compound; theory; result
Cu(001) on TaN(10−10) (tungsten carbide structure); r2SCAN+rVV10; "interfacial work of separation 2.11 J/m^2; interfacial work of adhesion (bounded above by 2γ of the metal) 2.11 J/m^2; equilibrium wetting angle θeq 87.6 degrees; interlayer distance at the interface 1.90 Å"
CsCl-type ThTe(110) grown on rhombohedral CuAlO2(01-12); r2SCAN+rVV10; "d_min (film–substrate) 2.31 Å; interface dipole -0.642 eV"